Calculated properties

With r2SCAN+rVV10, we obtain for erbium-doped tetragonal HfO₂ (space group P42/nmc) with Er on 6.25% of its cation sites and compensating vacancies on 1.56% of its O sites (coherent with the (001) plane of the polar phase at 0% biaxial strain, in its own most stable orientation, one SQS supercell (Hf₃₀Er₂O₆₃)) (remark: the tetragonal cell is distorted, and is tetragonal only on average) an average in-plane normal stress, (σ1 + σ2)/2, tension positive of 1.0 GPa.
With r2SCAN+rVV10, we obtain for Y/Nb co-substituted HfO₂ (monoclinic, P21/c) with cation fractions of 6.25% and 6.25%, respectively (coherent with the (001) plane of the polar phase at +2% biaxial strain, in its own most stable orientation, one SQS supercell (Hf₂₈Y₂Nb₂O₆₄)) an average in-plane normal stress, (σ1 + σ2)/2, tension positive of -0.2 GPa.